DFT results

crystal	space group	system	method	ionization energy [eV]
Ba4 Cl1 Sb1 Te2	I4/mmm, #139	(100) facet, 10.3-Å-thick slab	PBEsol	3.18
As2O3	C2	sheet, 2 layers	r²SCAN+D3(BJ)	6.17
Ca3 N3 V1	Cmcm, #63	(001) facet, 10.0-Å-thick slab	r²SCAN+D3(BJ)	2.97
Al2 In1 Sb3	Imm2, #44	(010) facet, 6.7-Å-thick slab	HSE03	5.07
corundum-type diindium trisulfide	-	(11-20) facet, 9.9-Å-thick slab	PBEsol	6.16
Ag1 O2 Rb1	C2/c, #15	(100) facet, 9.8-Å-thick slab	r²SCAN+D3(BJ)	5.42
Au1 Ba2 P1	R3m, #160	(11-20) facet, 4.6-Å-thick slab	BEEF-vdW	3.31
HfVO4	P2/c	(010) surface, 10.2 Å film	r²SCAN+D3(BJ)-ATM	5.52
Nb1 O5 V1	P21/m, #11	(010) facet, 9.2-Å-thick slab	HISS	8.33
S2 Se4 Zr3	-	neutral sulfur-on-selenium antisite (site 2 of 2) in a sheet, 27-atom supercell	r2SCAN	6.20
Al3BP3As	Pmm2	(100) surface, 9.2 Å film	PBEsol	5.12
As4 Ga4 S1 Zn1	R3m, #160	(11-20) facet, 4.0-Å-thick slab	mBEEF	5.69